A full inhibitor layer of (3-aminopropyl)triethoxysilane (bound by APTES + H* → SiC7H18NO2* + C2H6O) on SiOCH, modeled as methylated amorphous SiO$_2$ with 2.8 Si-CH$_3$ and 1.4 OH per nm² (surface cell area 1.45 nm², 0.7 molecules nm⁻²) was studied in r2SCAN+rVV10 (remark: another form might fill its gaps; one patch of a glass that a learned potential made; the slab may have a lower form; this layer may not form), where its HOMO level of the slab relative to vacuum equals -5.77 eV and its conduction band minimum of the slab relative to vacuum equals -1.63 eV.